PBEsol run on InAu2La3Mg3 in P-62m, (10-10)-oriented surface, thickness t = 19.6 Å finished: vacuum work function = 2.9 eV
r²SCAN run on V2Mg2O7 in C2/m, (110)-oriented surface, thickness t = 5.0 Å finished: electron affinity χ = 4.7 eV
PBEsol run on Sn3HgCd2Ag6S6Se6 in P1 finished: heat of formation = -0.3 eV/atom
vdW-DF2 run on ordered Hf0.5Zr0.25Ti0.25Se2 in P1, v_{Se}^× (site 8 of 8), supercell of 24 atoms finished: calculated energy gap between occupied and unoccupied states = 0.000 eV
MACE-MPA-0 (machine-learned potential) run on Al8Au2Cu2Ca in C2/m finished: modulus of rigidity (Hill average) = 44.25 GPa, polycrystalline Young's modulus (Hill) = 116.0 GPa, maximum zone-centre phonon frequency ω_max of the modelled cell = 354.4 cm-1, Voigt-Reuss-Hill Poisson ratio ν_VRH = 0.310, longitudinal sound speed in the polycrystalline material = 5.186 km/s, shear sound speed (polycrystalline) = 2.720 km/s
TASK run on TiS3, S_{Ti}^× in a sheet, supercell of 32 atoms (remark: doubtful) finished: ionization potential (IP) = 5.2 eV
r²SCAN+SOC run on AlIrRuTi in F-43m, (110)-oriented surface, thickness t = 8.5 Å finished: calculated bandgap energy = 0.0 eV
r²SCAN run on Au2VNb2 in I4/mmm, Mn_{V}, substitution level 1/5 finished: ΔE_sub = 0.7 eV
PBEsol run on Ti5O2, slab model of the (001) surface, ≈8-Å-thick layer finished: a = 5.111 Å, unit-cell parameter b = 12.91 Å, mean nearest-neighbour (NN) spacing = 2.024 Å, thickness d from the bottommost to the topmost atom = 6.527 Å
PET-OMAD-S (machine-learned potential) run on GaIn5P3As3 in Pm, Ga_{i}^×, 24-atom simulation cell, with respect to the elemental phases finished: E_f = 1.6 eV
r²SCAN run on CuAg2 in P4/mmm, He_{i}^×, supercell of 24 atoms finished: DOS within ~0.4 eV of EF = 0.245 states/eV per atom
BEEF-vdW run on ZnIrLa in Imma finished: volume = 20 Å³/atom
vdW-DF run on In3Pd2PtY3 in P-62m finished: DOS within ~0.2 eV of EF = 0.766 states/eV per atom
r²SCAN run on RhLaMgGe2 in I-4m2, (100)-oriented surface, thickness t = 10.4 Å finished: calculated bandgap energy = 0.0 eV
PET-OMat-S (machine-learned potential) run on Pb3Si3C4Ge2 in Cm finished: heat of formation = 0.7 eV/atom
r²SCAN run on Pd2Se3 in R-3c, (0001)-oriented surface, thickness t = 5.5 Å finished: vacuum work function = 5.7 eV